Computed values

r2SCAN on r2SCAN+rVV10 geometries gives a surface Co atom (bonded to 9 Co, and to Sn of the adsorbate; level with the adsorbate-free surface's top heavy atom; one of 2 alike) beside reacted SnCl4 (split into Sn (on Co) and 4 × Cl (on Co)) on clean Co(0001) surface (areal coverage of 1.19 per square nanometer) (remark: other products may be lower) a Co Bader charge (ground state) of -0.14 e, a Q_Bader of Co (final state, incl. core-hole charge) of -0.22 e, a site-resolved Co spin moment in the electronic ground state of 1.71 Bohr magnetons and a Co atomic spin moment (core-hole state) of 0.41 Bohr magnetons.
r2SCAN gives interstitially incorporated Co in amorphous MgSiO3 (net charge 0, mean of the cells) (remark: a learned potential made the glass) a Q_Bader(Co) at the initial minimum of the migration path of 0.21 e, a net spin moment at the start of migration of 1 Bohr magnetons, a nearest-neighbor distance of Co in the initial state of migration of 1.89 Å and a glass strain energy at the initial minimum of the migration path of 2.90 eV.